DFT results

1. ZnGa2S4, sheet: PBEsol conduction band minimum below the vacuum level 4.03 eV
2. nickel hydride Ni2H in R-3m: SevenNet-l3i5 (machine-learned potential) volume 7.8 A^3/atom